r²SCAN run on ordered Si0.5Ge0.5 [Pmma] finished: volume per atom = 21.3 Å³/atom